Computed values

formula	symmetry	system	functional	result	expt.
Ta(001) slab	P-421m, tetragonal	outermost layer 11 Ta, subsurface 4 Ta	r2SCAN meta-GGA	vacuum work function 4.3 eV	Ta (Im-3m): work function = 4.15 eV (single crystal, (001) face)
CdCl2-type NiI2(0001) slab	R-3m, rhombohedral	outermost layer I, subsurface Ni	r2SCAN+U+rVV10	perpendicular relaxation of the outermost iodine atoms away from the slab's central plane 0.00 Å	-